{"formula": "GaN(10-10), with one NH2 on each top Ga and one H on each top N", "case": "reaction N-H* + Hf(NMe2)4 → N-Hf(NMe2)3* + HNMe2 (first ligand exchange), 0.99 nm² cell", "xc": "HSE06-D3(BJ)//r2SCAN+rVV10", "remark": "r2SCAN+rVV10 missed its lab check on barriers", "barrier height referenced to the adsorbed state [eV]": 0.65, "transition state energy with respect to the isolated reactants [eV]": -0.58, "E_a,rev (from adsorbed products) [eV]": 0.55, "ΔE‡_overall, largest rise from any state to a subsequent one, desorption step included [eV]": 0.65}
{"formula": "otherwise hydrogen-covered (0001) face of 4H-SiC with bilayer steps", "case": "reaction PH3(g) → PH2* + H* (dissociative adsorption; PH2 goes to the Si atom and H to the C atom) at an atom of a step's edge and a top atom bonded to it (bare C and bare Si), cell cross-section 2.62 nm² parallel to the surface", "xc": "ωB97M-V//r2SCAN+rVV10", "remark": "r2SCAN+rVV10 missed its lab check on barriers", "barrier height referenced to the adsorbed state [eV]": 0.87, "transition state energy with respect to the isolated reactants [eV]": -0.19, "reverse reaction barrier [eV]": 3.04}